Within hybrid DFT (HSE06), a neutral aluminum-on-ruthenium antisite (Al_Ru) in orthorhombic Al4PtCoRu2 (space group Cmmm, orthorhombic) (32-site supercell) is found to have an electronic DOS in a window of about ±0.4 eV centered on the Fermi energy of 0.218 states/eV per atom, a spin polarisation near the Fermi level of 6.48 %, a net spin magnetisation per cell of 4.181 μ_B and a largest local magnetic moment (spin contribution) of 1.530 μ_B. Within hybrid DFT (HSE06), Zn substituting for Mg in Ba2MgAu (space group R3m) (1 in 7) is found to have an electronic DOS in a window of about ±0.4 eV centered on the Fermi energy of 0.798 states/eV per atom. Within DFT (r2SCAN), cubic ordered TaW0.5Mo0.5 (space group F-43m, cubic) is found to have an electronic DOS in a window of about ±0.4 eV centered on the Fermi energy of 0.717 states/eV per atom. Within HISS, trigonal TiZrHf4N6 (space group P3, trigonal) is found to have an electronic DOS in a window of about ±0.4 eV centered on the Fermi energy of 0.208 states/eV per atom. trigonal Al3Pt2 (space group P-3m1, trigonal) was studied in rev-vdW-DF2, where its electronic DOS in a window of about ±0.4 eV centered on the Fermi energy equals 0.190 states/eV per atom. Within r2SCAN+D3(BJ)-ATM+SOC, indium-site gallium (Ga_In) (site 2 of 2) in tetragonal In4Ag15Au (space group P4/mmm, tetragonal) (sublattice concentration 1/8) is found to have an electronic DOS in a window of about ±0.4 eV centered on the Fermi energy of 0.295 states/eV per atom. Within OFR2, hexagonal HfPo (space group P63/mmc, hexagonal) is found to have an electronic DOS in a window of about ±0.4 eV centered on the Fermi energy of 0.436 states/eV per atom. Hf2VTa2C5 (space group Cm) was studied in r2SCAN+SOC, where its electronic DOS in a window of about ±0.4 eV centered on the Fermi energy equals 0.308 states/eV per atom.